First-principles data

With r2SCAN+rVV10, we obtain for the reaction O-BCl(OH)* + H2O → O-B(OH)2* + HCl (co-reactant's ligand exchange; following O-H* + BCl3 → O-BCl2* + HCl and then O-BCl2* + H2O → O-BCl(OH)* + HCl; the grafted B is bonded to one O of the surface) on SiO2(101) (α-cristobalite, 4.9 single silanols/nm²) (simulation cell of area 1.63 nm²) a length of the new B-O bond in the product of 1.37 Å and a length of the new H-O bond in the product of 0.97 Å.